When a (010)-oriented surface of YSc2Hf3N6 (yttrium scandium hafnium nitride) (C2/m) (film 4.8 angstroms in thickness) is calculated with r2SCAN meta-GGA, the mean distance to the nearest neighbour is 2.203 Å, the distance between the film's outermost nuclei is 3.101 Å and the shortest distance between two atoms is 2.168 Å.

When a (11-20) film of TaWC2 (about 7 Å thick, with Nb for the outermost Ta) is calculated with DFT (PBEsol), the mean distance to the nearest neighbour is 2.111 Å, the height between the outermost atoms is 5.914 Å and the distance from a replaced site to the nearest atom of the rest of the film is 2.048 Å.

When a (110)-oriented surface of intermetallic V3Mo (Fm-3m) (film 4.2 angstroms in thickness) is calculated with r2SCAN meta-GGA, the mean distance to the nearest neighbour is 2.417 Å, the distance between the film's outermost nuclei is 2.018 Å and the shortest distance between two atoms is 2.402 Å.

We ran r2SCAN meta-GGA on a (110)-oriented surface of intermetallic Hf2TiRh3 (P4/mmm) (film 8.7 angstroms in thickness) and found that its mean distance to the nearest neighbour is 2.667 Å, its distance between the film's outermost nuclei is 6.898 Å and its shortest distance between two atoms is 2.527 Å.

We ran r2SCAN meta-GGA on the (001) surface of Zn2WO4 (C2/c) (8.7 Å film) and found that its mean distance to the nearest neighbour is 1.858 Å, its distance between the film's outermost nuclei is 7.521 Å and its shortest distance between two atoms is 1.759 Å.

We ran r2SCAN meta-GGA on a (100)-oriented surface of intermetallic RuIr4 (I4/m) (film 12.1 angstroms in thickness) and found that its mean distance to the nearest neighbour is 2.642 Å, its distance between the film's outermost nuclei is 11.18 Å and its shortest distance between two atoms is 2.597 Å.

When the (010) surface of ZrIr6Al5 (Cmmm) (12.5 Å film) is calculated with r2SCAN meta-GGA, the mean distance to the nearest neighbour is 2.597 Å, the distance between the film's outermost nuclei is 10.78 Å and the shortest distance between two atoms is 2.559 Å.

When a (101)-oriented surface of ZrNi2Ge3 (zirconium nickel germanide) (I4/mmm) (film 7.7 angstroms in thickness) is calculated with r2SCAN meta-GGA, the mean distance to the nearest neighbour is 2.385 Å, the distance between the film's outermost nuclei is 7.559 Å and the shortest distance between two atoms is 2.256 Å.

When a (100)-oriented surface of Sn2Ge3SeTe4 (Imm2) (film 8.4 angstroms in thickness) is calculated with r2SCAN meta-GGA, the mean distance to the nearest neighbour is 2.797 Å, the distance between the film's outermost nuclei is 6.771 Å and the shortest distance between two atoms is 2.614 Å.

When a (010)-oriented surface of ZrCoSi (zirconium cobalt silicide) (Pnma) (film 7.6 angstroms in thickness) is calculated with r2SCAN meta-GGA, the mean distance to the nearest neighbour is 2.382 Å, the distance between the film's outermost nuclei is 6.050 Å and the shortest distance between two atoms is 2.228 Å.

We ran HSE06+D3 on a two-dimensional (2D) nanosheet of ordered Mg0.5Cd0.5I2 (P2/m) (1 ML) and found that its mean distance to the nearest neighbour is 2.942 Å, its height between the outermost atoms is 3.402 Å, its lattice constant a is 4.214 Å and its lattice constant b is 7.314 Å.

When a (010)-oriented surface of Al4InAs3Sb2 (Cm) (film 4.2 angstroms in thickness) is calculated with HSE06 hybrid DFT, the mean distance to the nearest neighbour is 2.467 Å, the distance between the film's outermost nuclei is 3.277 Å and the shortest distance between two atoms is 2.390 Å.